crystal	system	method	remark	vibrational frequency in the harmonic approximation [1/cm]
(101)-oriented alpha-cristobalite SiO₂ with 4.9 Q3 Si-OH surface sites per nm²	band of the O-H stretch of hydrogen-bonded OH bonded to Si (the lower in wavenumber of 2 such; one mode per cell) at the reacting site after the step O-H* + Hf(MeCp)2Me(OMe) → O-Hf(MeCp)2(OMe)* + CH4, computational cell 1.6 nm² in area	DFT-PBEsol	such values missed their lab check in r2SCAN+rVV10; the product may have lower forms	3167
otherwise H-terminated Si(110)	band of the wag of NH2 bonded to Si (mixed with the motion of the slab's own bonds; one mode per cell) at the reacting site after the step NH3(g) → NH2* + H* (at two bonded surface atoms (bare Si and bare Si)), computational cell 1.3 nm² in area	r2SCAN+rVV10	the product may have lower forms	434
β-N₄Si₃	nearest-neighbor Hᵢ–Ge_Si pair, charge +1, C1 symmetry, local vibrational mode: the highest of 4, mainly a stretch of N-H	PBEsol at r2SCAN's lattice	rough, as the stretch pulls hard on its neighbours	2181
hydroxylated monoclinic HfO2(-111), with 2.3 terminal OH and 2.3 bridging OH per nm²	band of the bend of OH bonded to Hf (mixed with the bend of OH bonded to two Hf; the lower in wavenumber of 2 such; one mode per cell) at the reacting site after the step O-H* + HfI4 → O-HfI3* + HI, 1.3 nm² cell	rev-vdW-DF2	such values missed their lab check in r2SCAN+rVV10; the product may have lower forms	673